## Rh8Ge (I4/mmm)
HSE06 results
volume per atom: 13.6 Å³ per atom

## Cu2Se3 (R-3m)
LDA results
DOS within ~0.2 eV of EF: 0.555 states/eV per atom

## CeCo2Al3 (P6/mmm)
PBEsol results
lowest Γ-point phonon frequency excluding acoustic modes (imaginary reported as negative): 99.83 cm-1

## Hf2ZrVMn2Si4 (Cm), uniaxial strain ∥ [010]: +0.8%
r2SCAN results
longest center-to-vertex distance in the Mn coordination polyhedron: 2.389 angstrom
average Poisson strain: -0.273 %

## Cu3AsS2Se2 (Fmm2)
r2SCAN results
volume per atom: 19.7 Å³ per atom

## HfWN (P4/nmm)
HSE06 results
volume per atom: 13.2 Å³ per atom

## WRu2Zn (Fm-3m)
r2SCAN results
Voigt-Reuss-Hill Poisson ratio ν_VRH: 0.301
speed of sound (longitudinal, polycrystalline): 5.818 km/s
transverse elastic wave velocity in the polycrystal: 3.102 km/s
Debye temperature from elastic constants: 427.9 K

## PtNi3Si4 (Cmc21), +0.75% shear strain between [100] and [010]
r2SCAN results
DOS within ~0.4 eV of EF: 0.275 states/eV per atom
strain energy Es: 0.252 meV/atom
τ: 0.851 GPa

## WFe2Zn (P4/mmm)
PET-OMat-S (machine-learned potential) results
remark: doubtful: it relaxed to a cell whose proportions differ from the given one's by over 8%
volume per atom: 13.2 Å³ per atom

## Zn2Pt3 (R-3m)
PET-OMat-S (machine-learned potential) results
volume per atom: 15.2 Å³ per atom

## Ge2TeS3 (C2), +1% uniaxial strain along [010]
AM05 results
absorption edge at α = 10 μm⁻¹: 2.138 eV
reflectivity R(λ = 589 nm): 31.92 %
index of refraction n for 589 nm light: 3.550
k (589 nm): 0.392
index of refraction n for 193 nm light: 1.866
k (193 nm): 1.880

## CdMoF6 (R-3)
r2SCAN results
volume per atom: 14.7 Å³ per atom

## Pt3Cu4 (R3m), +1% biaxial strain in the (0001) plane
HSE06 results
DOS within ~0.2 eV of EF: 0.333 states/eV per atom

## Fe2ZnSn4 (R-3m)
r2SCAN results
remark: not the ground state
formation enthalpy: 0.17 eV per atom

## Hf4ZrRh (P4/mmm), ε = +1% along [001], all other strain components zero
PBEsol results
reflectivity R(λ = 589 nm): 54.56 %
index of refraction n for 589 nm light: 3.251
k (589 nm): 3.248
index of refraction n for 193 nm light: 1.296
k (193 nm): 2.316

## C12H12N2Te2 (P-1)
RS-DDH results
calculated Eg^dir: 3.196 eV

## NbAg3 (P4/nmm)
r2SCAN results
DOS within ~0.2 eV of EF: 0.426 states/eV per atom

## V5Al4 (I4/mmm), under biaxial strain of +1% in the (110) plane
PBEsol results
volume per atom: 14.2 Å³ per atom

## Ti4InC2O (P-6m2)
HISS results
volume per atom: 12.1 Å³ per atom

## Ni5B2 (Cmmm), spins antiparallel between neighbouring (100) planes
r2SCAN results
magnetic moment per atom: 0.00 μB/atom

## Y2Ga3 (Cmcm)
HSE06 results
volume per atom: 22.3 Å³ per atom

## NaFeAlH6 (P312), under biaxial strain of +1.5% in the (0001) plane
r2SCAN results
conduction-band effective mass: 1.09 m_e

## In2Te (Cmcm), at 2 GPa
HSE06 results
calculated VBM–CBM gap: 0.00 eV

## BiSb3P4Se4 (P1)
r2SCAN+D3(BJ) results
lowest Γ-point phonon frequency excluding acoustic modes (imaginary reported as negative): 29.13 cm-1